cubic BaF2 (space group Fm-3m), +3% uniaxial strain along [110], other dimensions held by MS2 => electron effective mass 0.50 m_e
hexagonal Nb2VCN2 (space group No. 187) by MACE-MPA-0 (machine-learned potential) => bulk modulus 286 GPa
wurtzite ZnO (space group P63mc), -0.75% biaxial strain in the (0001) plane by LDA => theoretical band gap 0.80 eV [measured: unstrained ZnO (wurtzite, P63mc): band gap = 3.37 eV (bulk)]
tetragonal Ti4CN3 (space group No. 123) by PBEsol => bulk modulus 293 GPa
rock-salt niobium monocarbide, +1.2% axial strain in the [110] direction by MEAM (force field) (remark: without LO-TO splitting) => highest zone-center phonon 539 cm-1 [measured: unstrained NbC (Fm-3m): zone-centre TO phonon = 17 THz (zone-centre optical mode, TO and LO not distinguished)]
tetragonal B2NP (space group No. 122), +1.5% equibiaxial strain in (110) by vdW-DF-C09 => hole mass (harmonic mean over directions) 0.605 m_e
trigonal AlBN2 (space group No. 156) by HSEsol => theoretical band gap 5.37 eV
ThCr2Si2-type BaPd2As2 by r2SCAN => volume 21.4 Å³/atom